Computed values

[hybrid DFT (HSE06)] rhombohedral Al7As5Sb2 (space group R3m, no. 160), at 1.5 GPa: calculated band gap = 1.11 eV
[HSE06+D3(BJ)] monoclinic SnZr2S2Se4 (space group C2, no. 5), in the SnPt2S2Se4 lattice: calculated band gap = 0.00 eV
[DFT (r2SCAN)] tetragonal Ti3Pd5 (space group P4/mmm, no. 123), under biaxial strain of +3% in the (001) plane: calculated band gap = 0.00 eV
[hybrid DFT (HSE06)] Ta2NbPt (space group Fm-3m): calculated band gap = 0.00 eV
[evGW0@r2SCAN] orthorhombic InGaAlAs3 (space group C222_1, no. 20): calculated band gap = 1.56 eV
[evGW0@r2SCAN] orthorhombic CdPb2S3 (space group Immm, no. 71), (001)-plane biaxial strain: +1.6%, cell clamped out of plane: calculated band gap = 1.30 eV
[GW (G0W0 from r2SCAN)] orthorhombic La2OTe2 (space group Ibam, no. 72): calculated band gap = 0.95 eV
[r2SCAN+D3(BJ)] trigonal Zr3SeTe5 (space group P3m1, no. 156), (0001)-plane biaxial strain: +1.6%, cell clamped out of plane: calculated band gap = 0.00 eV
[hybrid DFT (HSE06)] tetragonal AlHfTaO6 (space group P4_2nm, no. 102), in the ScHfTaO6 lattice: calculated band gap = 4.40 eV
[hybrid DFT (HSE06)] rhombohedral Al4BNP4 (space group R3m, no. 160): calculated band gap = 1.24 eV
[AM05] tetragonal Sc2MoAl5 (space group I4mm, no. 107), in the Sc2MoGa5 lattice: calculated band gap = 0.00 eV
[DFT (r2SCAN)] tetragonal BaMgPF (space group P4/nmm, no. 129): calculated band gap = 2.14 eV
[hybrid DFT (HSE06)] tetragonal Be4CdTe5 (space group I-4m2, no. 119), ε_[001] = -1.6%, uniaxial: calculated band gap = 2.41 eV
[HISS] TiTaCu4 (space group Immm): calculated band gap = 0.00 eV
[DFT (r2SCAN)] rhombohedral Rb2KAu3As2 (space group R-3m, no. 166), at 2 GPa: calculated band gap = 1.35 eV
[DFT (PBEsol)] KYO2 (space group P63/mmc): calculated band gap = 4.10 eV